Calculated properties

Ru(0001) with 1.0 F/nm² on the terrace, etch step *RuO2F + *F → RuO2F2(g) (the Ru is an adatom, and takes F from the terrace), 1.01 nm² cell by transition-state theory on r²SCAN+rVV10 (remark: not checked against measurements; a higher saddle may lie on the way; the products lie above the transition state) -> log10 of the rate coefficient for barrier crossing in s⁻¹ at 25 °C 5.8, log10 of the rate coefficient for barrier crossing in s⁻¹ at 250 °C 8.9, log10 of the rate coefficient for barrier crossing in s⁻¹ at 600 °C 10.5
C in place of one Co atom 4.3 Å below the Co/Si-terminated CoSi(100) surface, C relaxes off the site by BEEF-vdW on rescaled rev-vdW-DF2 geometries (remark: the same calculation in rev-vdW-DF2 missed its lab check on pure metals; the clean slab may be magnetic; run without spin, though it may be magnetic) -> substitutional defect formation energy E_f (μ_C from gas-phase CH4 minus 2 H2, μ_Co from the ferromagnetic elemental solid) 5.69 eV
alpha-quartz SiO2 (P3221), As on Si's site next to N on O's site, charge -1, spin 1/2, about C1 symmetry, nucleus: Si with 4 O at 1.61 to 1.62 Å, 3.14 Å from the atom with the most spin by r²SCAN on HSE06 geometries (remark: this charge is never the stable one; the isotropic part lacks core polarization) -> Fermi-contact hyperfine coupling a for silicon-29 -25.9 MHz, anisotropic HF interaction constant b for ²⁹Si (defined by A∥ = a + 2b) -1.36 MHz
an isolated pair of neutral S and Cl atoms, lowest electronic state found, spin-unrestricted by scalar-relativistic ωB97M-V (remark: unlike r2SCAN's) -> excess of α over β electrons at an interatomic distance of 0.7 Å 1
amorphous InGaZnO4, O atom (of a hydroxyl; neighbours Zn at 1.98 Å (which has 5 O), Zn at 2.14 Å (5 O), In at 2.36 Å (6 O); H at 0.967 Å; 0.97 Å from the defect) at interstitial H (charge -1; as a hydroxyl; nearest metals Zn at 2.5 Å, Zn at 2.5 Å, Ga at 2.7 Å, In at 2.9 Å and Ga at 3.0 Å) by HSE06 on r²SCAN geometries (remark: such values missed their lab check; a learned potential made the glass; it may ionize in a larger cell; metals trap two of the electrons, and in HSE06 such forms are almost never as stable as charge +1) -> ¹⁷O quadrupolar coupling constant C_Q -6.54 MHz, electric field gradient asymmetry parameter 0.23
gas-phase oxidative addition Ir(EtCp)(CO) + H2 → IrH2(EtCp)(CO) by ωB97M-V//ωB97X-D3(BJ) (remark: this method missed its lab check on transition metals' reaction enthalpies; strong spin-orbit coupling is left out) -> molar reaction enthalpy ΔrH at T = 298 K -249.2 kJ mol⁻¹, ΔG_rxn (100 °C, 1 bar) -197.1 kJ mol⁻¹, ΔG_rxn (200 °C, 1 bar) -182.8 kJ mol⁻¹, ΔG_rxn (300 °C, 1 bar) -168.3 kJ mol⁻¹, ΔG_rxn (400 °C, 1 bar) -153.7 kJ mol⁻¹
F on O's site in amorphous In-Zn oxide (In:Zn = 1:1), at an O site originally bonded to Zn at 1.96 Å, In at 2.09 Å, In at 2.14 Å, Zn at 2.22 Å, Fermi level at the conduction band minimum, against ½F2 and ½O2 by r²SCAN (remark: a learned potential made the glass; not checked against measurements; one site in one model; in a larger cell the conduction band may take its electrons; includes a lasting rearrangement of the glass) -> energy required to form the defect in charge state -1 1.03 eV
wet-etch step in which aqueous HF2⁻ breaks the Si-O bond of the SiO2 cluster model Si(OSiH3)2(OH)-OH, 3 further explicit waters, etchant at 1 mol/L, associative path by ωB97M-V/C-PCM//B3LYP-D4 (remark: this method missed its lab check; the change with temperature is unreliable) -> log10 of the reaction rate per bond in 1/s from the Eyring equation at 80 °C with 1 M etchant 3.3
HF surface species on a Mo3Si(110) slab with silicon termination by r²SCAN+rVV10//rev-vdW-DF2 (remark: the same calculation in rev-vdW-DF2 missed its lab check on binding energies) -> adsorption free energy in the harmonic approximation at 200 °C and 10 Pa 0.64 eV, adsorption free energy in the harmonic approximation at 300 °C and 10 Pa 0.83 eV, adsorption free energy in the harmonic approximation at 400 °C and 10 Pa 1.02 eV
B at a symmetric tilt GB (Σ11, GB plane (332), rotation axis [1-10]) in Mo (bcc), 1.07 solute atoms per nm² by r²SCAN (remark: this method missed its lab check) -> strongest-binding-site segregation energy, relative to the most stable site in bulk Mo (negative if bound) -2.35 eV
1L-GeS in the SnS-type phase, at +4% strain along the zigzag axis with the other axis held, relaxed from a polar start by r²SCAN (remark: not checked against measurements) -> σ_armchair (2D, tension positive) 0.60 N/m, zigzag 2D stress σ_zig (positive = tensile) 1.76 N/m
reaction MoHCl(g) → MoCl(g) + H(g) by r²SCAN-D4//ωB97X-D3(BJ) (remark: not checked against measurements) -> bond cleavage energy at 0 K 2.44 eV